DFT results

According to HSE06 on r2SCAN geometries, an H atom (of a hydroxyl; nearest O at 0.992 and 1.69 Å; its O has In at 2.12 Å (which has 6 O), In at 2.12 Å (5 O)) at interstitial H (charge -1; as a hydroxyl; nearest metals In at 2.6 Å, In at 2.6 Å, In at 2.6 Å, In at 2.7 Å and In at 3.4 Å) in amorphous oxide with a metal composition of In:Ga:Zn = 10:1:1 (remark: such values missed their lab check, which had only other elements; a learned potential made the glass; it may ionize in a larger cell; metals trap two of the electrons, and in HSE06 such forms are almost never as stable as charge +1) has a ²H NMR quadrupolar coupling parameter C_Q of 0.210 MHz and an EFG asymmetry parameter η of 0.10.
According to ωB97X-D3(BJ), the gas-phase reaction of Co(CH$_2$CHCH$_2$)(CO)$_2$ with Si$_2$H$_6$ giving the oxidative-addition product Co(CH$_2$CHCH$_2$)(SiH$_3$)$_2$(CO)$_2$ (remark: the bond is only partly broken in the product) has a q$_{Hirshfeld}$(Co) in the product of -0.07 e.
At the hybrid DFT (HSE06) level, substitutional Mg on the B site in Al$_7$BN$_8$ (Cm) (chemically ordered alloy) (remark: not checked against measurements) shows an emission FWHM at room temperature for electron capture in charge state 0 of 0.58 eV.
According to r2SCAN+rVV10, Mo(C$_6$H$_6$)$_2$ on mono-Cl-terminated Si(100)-(2×1), both dimer atoms carrying one Cl each (not dissociated, surface concentration 0.85E14 cm-2) (remark: not checked against measurements; the gap nearly closes, so it's sensitive to the cell and method) has an adsorption energy, negative when adsorption is favourable of -0.93 eV.
According to ωB97M-V/C-PCM//B3LYP-D4, the aqueous cleavage of the Sn-O bond of Sn(CH3)(OH)2-OSn(OH)2CH3 (a cluster model of a tin-oxo resist) by HF2⁻ (3 further explicit waters, etchant at 1 mol/L, a path on which the metal first binds the new group) (remark: this method missed its lab check; in ωB97M-V/SMD it lies below a neighboring minimum, so is no barrier from that side; includes the metal's uptake of water; the metal may hold too few waters; forms with a further bridge, which can be much lower, were left out) has a free energy of TS1 (Sn–F formation with H transfer) relative to the isolated reactants at 25 °C of 5.2 kJ mol⁻¹.
According to DD-RSH-CAM, W on Al's site in α-AlF3 (R-3c) (remark: a charge may not be stable) has a lowest stable charge state of -5 e.
According to ωB97M-V//ωB97X-D3(BJ), the gas-phase dissociative electron attachment e⁻ + SnMe(NH2)2 → Sn(NH2)2 + CH3⁻ (remark: not checked against measurements) has a reaction threshold energy from thermochemistry at 0 K of 0.80 eV.
According to rev-vdW-DF2, the loss of one H atom from adsorbed CH$_3$CH$_2$CHC to the Rh(111) surface, leaving CH$_3$CHCHC* and H* has a C–H distance in the transition state, breaking bond of 1.57 Å, a ν$_{imag}$ of the transition state (magnitude, slab frozen) of 913 1/cm, a transition-state net Bader charge of the adsorbate of -0.29 e and a ZPE correction to E$_a$,fwd of -0.16 eV.